Compound; Symmetry; Functional; Orientationally averaged effective hole mass (harmonic average) [m_e]
fluorite-type SrCl2; Fm-3m; RPBE; 1.201